DFT results

NbV$_{15}$P$_{64}$ in C2 by DFT-r2SCAN => volume 16.6 Å³ per atom